First-principles data

1. Rb3Mn2SnCl9 [No. 164]: r²SCAN+U+rVV10 hole effective mass in the ab plane 0.96 m0, c-axis hole effective mass 7.0 m0
2. Ca2MnSb2 [Cmc21]: r²SCAN+rVV10 c-axis hole effective mass 0.48 m0, effective hole mass parallel to b 1.2 m0, hole effective mass along a 2.0 m0
3. InGeBr3 [No. 63]: r²SCAN+rVV10 c-axis hole effective mass 0.47 m0, hole effective mass along a 0.62 m0, effective hole mass parallel to b 1.1 m0
4. CeCmV2O8 [I-4m2]: r²SCAN+U c-axis hole effective mass 6.5 m0